Calculated properties

Calculations on P at the Σ3 (111)[1-10] symmetric tilt grain boundary in fcc Rh (one solute atom per 0.75 nm²) with RPBE (remark: the same calculation in r2SCAN missed its lab check) yield a min E_seg vs. substitutional solute in bulk Rh (E_seg < 0: segregation favored) of -0.07 eV.